Computed values

According to PBEsol on HSE06 geometries, substitutional C on the O site neighboring substitutional C on the O site in quartz (silicon(IV) oxide) [P3$_{2}$21] (charge +1, spin 1/2, about C1 symmetry, nucleus: O with 2 Si at 1.59 to 1.62 Å, 3.78 Å from the atom with the most spin) (remark: this charge is never the stable one) has an isotropic ¹⁷O hyperfine coupling a of -15.3 MHz, an axial ¹⁷O hyperfine coupling b (A∥ = a + 2b) of -2.23 MHz, a quadrupole coupling eQVzz/h of ¹⁷O of -5.07 MHz and a net spin on the atom (in its Voronoi cell) of 0.014 electrons.